DFT results

## Cu7InO4 [P2/m], uniaxial strain ∥ [001]: +3%, transverse dimensions constant
PBE results
remark: doubtful
hole effective mass (harmonic mean over directions): 1.072 m₀
strain energy: 4.160 meV/atom

## Ba2ZrPbO6 [P4/mmm]
PBE results
remark: doubtful
hole effective mass (harmonic mean over directions): 1.242 m₀

## Mg3Cd3S5Se [Pmm2]
RPBE results
remark: doubtful
hole effective mass (harmonic mean over directions): 1.019 m₀

## AlRbPBr [Cc]
revPBE results
remark: doubtful
hole effective mass (harmonic mean over directions): 2.952 m₀

## LaSbO3 [P2_1/m]
RPBE results
remark: doubtful
hole effective mass (harmonic mean over directions): 1.903 m₀

## Ta2ScYO8 [C2], +6.75% [100]/[010] shear strain
LDA results
remark: doubtful
hole effective mass (harmonic mean over directions): 2.224 m₀

## goethite (HFeO2) [Pnma], (010) biaxial strain, ε∥ = +3%, ε⊥ = 0
PBEsol+U results
hole effective mass (harmonic mean over directions): 1.422 m₀
largest atomic spin magnetic moment: 4.173 μB
measured: unstrained HFeO2 (α (goethite), Pnma): ordered moment 4 μB (for Fe)

## Zn3O2S [Imm2]
PBEsol results
remark: doubtful
hole effective mass (harmonic mean over directions): 0.241 m₀

## MoZrLi2O6 [R3], 2.5 GPa
PBEsol results
hole effective mass (harmonic mean over directions): 2.009 m₀

## Cd3ZnTe4 [Cm], +3% biaxial strain in the (001) plane, other dimensions held
GLLB-SC results
hole effective mass (harmonic mean over directions): 0.236 m₀

## CdPbSSe [R3m], under biaxial strain of +1.5% in the (0001) plane
r²SCAN+rVV10 results
hole effective mass (harmonic mean over directions): 0.548 m₀
strain energy: 3.320 meV/atom
mean biaxial stress (tension positive): 1.549 GPa

## Cs2HgBr4 [P21], on the lattice of Cs2HgI4
PBEsol results
remark: doubtful
hole effective mass (harmonic mean over directions): 1.677 m₀

## Ta2O5 (tantalum pentoxide) [Cmmm], under biaxial strain of -1.2% in the (010) plane
PBEsol results
hole effective mass (harmonic mean over directions): 2.101 m₀
strain energy: 7.034 meV/atom
mean biaxial stress (tension positive): -6.601 GPa

## Pb3CdSeTe3 [Amm2]
PBEsol results
hole effective mass (harmonic mean over directions): 0.092 m₀

## ZnCdMg2O4 [P4/mmm]
AM05 results
remark: doubtful: the gap is so narrow that the bands may be inverted
hole effective mass (harmonic mean over directions): 0.657 m₀

## Li4GeCO6 [C2]
r²SCAN results
hole effective mass (harmonic mean over directions): 2.296 m₀

## CdHgSnTe4 [I-4]
PBE results
hole effective mass (harmonic mean over directions): 0.121 m₀

## In2GaAlP4 [P-4m2], +1% biaxial strain in the (001) plane
r²SCAN results
hole effective mass (harmonic mean over directions): 0.243 m₀
strain energy: 1.553 meV/atom
mean biaxial stress (tension positive): 1.110 GPa

## TaVO5 [P21/m], -1.5% biaxial strain in the (010) plane
PBEsol results
hole effective mass (harmonic mean over directions): 2.274 m₀
strain energy: 6.083 meV/atom
mean biaxial stress (tension positive): -5.185 GPa

## MgKAs [P4/nmm], same cell size and shape as KMgSb
PBEsol+D3(BJ) results
remark: doubtful
hole effective mass (harmonic mean over directions): 0.669 m₀

## Cd4SSe2Te [P3m1]
GLLB-SC results
hole effective mass (harmonic mean over directions): 0.275 m₀

## Pb8SeTe7 [C2/m]
r²SCAN results
remark: doubtful
hole effective mass (harmonic mean over directions): 0.138 m₀

## Al3GaCdZnO8 [R3m], under biaxial strain of +1.5% in the (0001) plane
PBEsol results
hole effective mass (harmonic mean over directions): 1.716 m₀
strain energy: 4.896 meV/atom
mean biaxial stress (tension positive): 5.055 GPa

## Zn2SnMgO4 [P-42m], 8 GPa
PBE results
remark: doubtful
hole effective mass (harmonic mean over directions): 1.683 m₀